{"compound": "InTe", "space_group": "R-3m", "system": "at 600 K", "method": "r2SCAN+rVV10", "median mean free path of heat-carrying phonons [nm]": 39, "median group speed of heat-conducting phonon modes [km/s]": 1.5, "median lifetime of heat-carrying phonons [ps]": 25}
{"compound": "CaMg2SbAs", "space_group": "P3m1", "system": "at 300 K", "method": "r2SCAN+rVV10", "median mean free path of heat-carrying phonons [nm]": 37, "median group speed of heat-conducting phonon modes [km/s]": 2.5, "median lifetime of heat-carrying phonons [ps]": 12}
{"compound": "BaCa₂PSb", "space_group": "#99", "system": "temperature: 600 K", "method": "r2SCAN+rVV10", "median mean free path of heat-carrying phonons [nm]": 8.3, "median group speed of heat-conducting phonon modes [km/s]": 1.9, "median lifetime of heat-carrying phonons [ps]": 4.4}
{"compound": "defect zinc-blende P₄Si₃", "system": "temperature: 600 K", "method": "DFT (r2SCAN)", "median mean free path of heat-carrying phonons [nm]": 51, "median group speed of heat-conducting phonon modes [km/s]": 3.7, "median lifetime of heat-carrying phonons [ps]": 12}